First-principles data

Formula  Space group  Theory  RI (long-wavelength limit)  ion-clamped dielectric constant  Index of refraction n for 589 nm light  Long-wavelength birefringence  Optical birefringence at 589 nm  Vd
Rb3Ca2F7  I4/mmm  r2SCAN shifted to the HSE06 gap  1.43  2.04  1.43  0.002  0.002  99
K4ZnSi2O7  P-1  r2SCAN shifted to the HSE06 gap  1.56  2.43  1.57  0.039  0.042  55